Simulation summary

formula	space group	functional	result
Co1 Si2 Y3	Pnma	r²SCAN	plasma frequency 1.68 eV; rms Fermi velocity 2.17 ×10⁵ m/s; resistivity times mean free path 40.3 ×10⁻¹⁶ Ω m²; lowest plasma frequency 0.91 eV; highest plasma frequency 2.48 eV; resistivity times mean free path along best axis 20.0 ×10⁻¹⁶ Ω m²
Ag1 Cr4 Mn1 S8	F-43m	r²SCAN	magnetisation 0.72 T; spin polarisation at Fermi level 100 %
Mn3Al2Si3O12	Ia-3d	r2SCAN+U	largest spin moment within a sphere 4.36 μB; best other order less best altermagnet -0.4 meV per magnetic atom
Ca2Zn3Al4Sn	P-4m2	r²SCAN	interband ε2 (0.5 eV) 32; interband ε2 (0.75 eV) 25; interband ε2 (1 eV) 26; interband ε2 (1.25 eV) 19; interband ε2 (1.5 eV) 23; interband ε2 (2 eV) 34